Compound & Space group & System & Method & Remark & ⁹¹Zr anisotropic hyperfine coupling constant b (A∥ = a + 2b) [MHz] \\
\hline
monoclinic ZrO2 & P21/c & N on O's site, charge +2, spin 1/2, on the O site with 3 Zr at a mean 2.09 Å, about C1 symmetry, nucleus: Zr with 7 O at 2.07 to 2.30 Å, 3.13 Å from the atom with the most spin & DD-PBE0 on HSE06 geometries & the isotropic part lacks core polarization & -1.91 \\
HfZrO4 & Pc & Al on Hf's site next to a vacancy of O, polar orthorhombic phase, Hf and Zr in alternate (001) planes, charge +2, spin 1/2, on the O site with 2 Hf and 2 Zr at a mean 2.19 Å, about C1 symmetry, nucleus: Zr with 6 O at 2.01 to 2.23 Å, 3.22 Å from the atom with the most spin & DD-PBE0 on HSE06 geometries & the isotropic part lacks core polarization & 0.20 \\